According to RPBE ΔSCF on r²SCAN+rVV10 geometries, a Si atom (in C5H15N2Si; bonded to 2 N and C, and to 2 Mo of the surface) of reacted SiMe2(NMe2)2 (split into C5H15N2Si (on Mo) and CH3 (on Mo)) on clean Mo(110) surface (adsorbate coverage of 0.89 per nm²) (remark: its lab check passed, but had no case like this; other products may be lower) has a Si 2p3/2 binding energy (referenced to the Fermi level, calibrated to one measured line) of 100.32 eV.